{"formula": "AlB2", "sg": "P6/mmm, no. 191", "xc": "r²SCAN", "intrinsic resistivity at 300 K [μΩ·cm]": 4}
{"formula": "LaScPS", "sg": "R3m, no. 160", "case": "with the lattice vectors of LaYPS", "xc": "GGA-PBEsol", "intrinsic resistivity at 300 K [μΩ·cm]": 22}
{"formula": "BaSr2Mg", "sg": "P4mm, no. 99", "case": "with the lattice vectors of BaSr2Zn", "xc": "GGA-PBEsol", "intrinsic resistivity at 300 K [μΩ·cm]": 63}
{"formula": "TiRhZn", "sg": "P4mm, no. 99", "xc": "GGA-PBEsol", "intrinsic resistivity at 300 K [μΩ·cm]": 45}
{"formula": "Hf4CN2", "sg": "I4/mmm", "xc": "GGA-PBEsol", "intrinsic resistivity at 300 K [μΩ·cm]": 32}
{"formula": "Nb2BSb", "sg": "P63/mmc, no. 194", "case": "with the lattice vectors of Nb2BAs", "xc": "r²SCAN", "intrinsic resistivity at 300 K [μΩ·cm]": 27}
{"formula": "TaWN", "sg": "P4/nmm, no. 129", "xc": "r²SCAN", "intrinsic resistivity at 300 K [μΩ·cm]": 14}
{"formula": "K2SnTaO6", "sg": "Fm-3m, no. 225", "xc": "GGA-PBEsol", "remark": "doubtful", "intrinsic resistivity at 300 K [μΩ·cm]": 30}
{"formula": "VW2TiSi8", "sg": "P4/mmm", "xc": "r²SCAN", "intrinsic resistivity at 300 K [μΩ·cm]": 20}
{"formula": "Y3TaN4", "sg": "Cmmm, no. 65", "case": "with the lattice vectors of Sc3TaN4", "xc": "r²SCAN", "intrinsic resistivity at 300 K [μΩ·cm]": 11}
{"formula": "CoNiCuAl3", "sg": "P3m1, no. 156", "case": "(11-20)-plane biaxial strain: +1.6%, cell clamped out of plane", "xc": "GGA-PBEsol", "intrinsic resistivity at 300 K [μΩ·cm]": 10}
{"formula": "MgLaCuAu", "sg": "R3m, no. 160", "case": "with the lattice vectors of MgLaPtAu", "xc": "GGA-PBEsol", "intrinsic resistivity at 300 K [μΩ·cm]": 24}
{"formula": "TiVWSi6", "sg": "Fmm2, no. 42", "xc": "r²SCAN", "intrinsic resistivity at 300 K [μΩ·cm]": 23}
{"formula": "TiAl2", "sg": "P21/m, no. 11", "xc": "GGA-PBEsol", "remark": "doubtful: it relaxed to a cell whose proportions differ from the given one's by over 8%", "intrinsic resistivity at 300 K [μΩ·cm]": 34}
{"formula": "TiWGe2Si2", "sg": "F222", "xc": "r²SCAN", "intrinsic resistivity at 300 K [μΩ·cm]": 42}
{"formula": "VNbW2C2", "sg": "Pm", "case": "on the lattice of TaNbW2C2", "xc": "GGA-PBEsol", "intrinsic resistivity at 300 K [μΩ·cm]": 14}